{"formula": "NaBeN", "sg": "Cmce", "xc": "DFT (r2SCAN)", "formation energy per atom [eV per atom]": -0.79}
{"formula": "Ta2W3", "sg": "R-3m", "xc": "hybrid DFT (HSE06)", "formation energy per atom [eV per atom]": -0.08}
{"formula": "Cs2Ag2SiC3", "sg": "Pmm2", "xc": "DFT (r2SCAN)", "formation energy per atom [eV per atom]": 0.46}
{"formula": "BiSbS2Te", "sg": "Cm", "xc": "DFT-LDA", "formation energy per atom [eV per atom]": -0.30}
{"formula": "Fe8Ga", "sg": "I4/mmm", "xc": "DFT (PBEsol)", "formation energy per atom [eV per atom]": -0.04}
{"formula": "V7Re", "sg": "I4/mmm", "xc": "PET-OMat-S (machine-learned potential)", "formation energy per atom [eV per atom]": -0.14}
{"formula": "PtAg2Cu3", "sg": "P2/m", "xc": "BLYP", "formation energy per atom [eV per atom]": 0.00}
{"formula": "CsKNa3H5", "sg": "Cm", "xc": "DFT (r2SCAN)", "formation energy per atom [eV per atom]": -0.22}
{"formula": "RhCu2Al4", "sg": "Cmmm", "xc": "DFT-LDA", "formation energy per atom [eV per atom]": -0.51}
{"formula": "Mo6N", "sg": "P-31m", "xc": "r2SCAN-L", "formation energy per atom [eV per atom]": 0.04}
{"formula": "MoTaNbAl9", "sg": "Fmm2", "xc": "MACE-MPA-0 (machine-learned potential)", "formation energy per atom [eV per atom]": -0.36}
{"formula": "Ba3GeS2O3", "sg": "R3m", "xc": "mBEEF", "formation energy per atom [eV per atom]": -2.35}